Calculated properties

N₂O* dissociation to N₂* + O* on PF₃/Ru(0001) with 2.9 PF₃ species/nm² (surface cell area 1.02 nm²) was studied in rev-vdW-DF2, where its N-O bond length in the transition state (breaking bond) equals 1.45 Å, its transition-state imaginary-mode wavenumber with immobile slab atoms, sign dropped equals 75 cm-1, its q_Bader(ads) at the TS equals -1.19 e and its ΔZPE‡ (forward) equals -0.01 eV.